First-principles data

Within r2SCAN, Ca$_{3}$MoO$_{6}$ (C2/m, monoclinic) is found to have an EFG tensor eigenvalue V$_{zz}$ for Mo of -1.82 ×10²¹ V/m², a molybdenum electric field gradient (EFG) asymmetry parameter of 0.63, a magnitude of e²qQ/h at the Mo site of 0.970 MHz and a highest zero-field quadrupole resonance frequency of the Mo nuclei of 0.273 MHz. Within r²SCAN+rVV10, AgIBr5 (P-1) is found to have an EFG tensor eigenvalue V$_{zz}$ for I of -152 ×10²¹ V/m², an iodine electric field gradient (EFG) asymmetry parameter of 0.02, a magnitude of e²qQ/h at the I site of 2525 MHz and a highest zero-field quadrupole resonance frequency of the I nuclei of 757 MHz. Within r2SCAN, La$_{2}$CoIr$_{3}$Si$_{4}$ (P-4m2, tetragonal) is found to have an EFG tensor eigenvalue V$_{zz}$ for La of 5.84 ×10²¹ V/m², a lanthanum electric field gradient (EFG) asymmetry parameter of 0.34, a magnitude of e²qQ/h at the La site of 29.1 MHz, a highest zero-field quadrupole resonance frequency of the La nuclei of 6.16 MHz, an EFG tensor eigenvalue V$_{zz}$ for Co of -1.81 ×10²¹ V/m² and a cobalt electric field gradient (EFG) asymmetry parameter of 0.00. Within r2SCAN, Mg$_{14}$GaSb (Amm2, orthorhombic) is found to have an EFG tensor eigenvalue V$_{zz}$ for Ga of 7.40 ×10²¹ V/m², a gallium electric field gradient (EFG) asymmetry parameter of 0.06, a magnitude of e²qQ/h at the Ga site of 30.6 MHz, a highest zero-field quadrupole resonance frequency of the Ga nuclei of 15.3 MHz, an EFG tensor eigenvalue V$_{zz}$ for Sb of -4.17 ×10²¹ V/m² and an antimony electric field gradient (EFG) asymmetry parameter of 0.49.